Calculated properties

## normal As-As bond close to the interface between Al2O3 and the As-terminated In0.5Ga0.5As(001) surface, 1.2 Å into the In0.5Ga0.5As from interface 1, the upper As-terminated (001) face of In0.5Ga0.5As against Al2O3
HISS results
remark: one site in one model; one charge is only metastable; the same calculation in HSE06 missed its lab check
transition level above valence band of In0.5Ga0.5As (+2/+1): -0.19 eV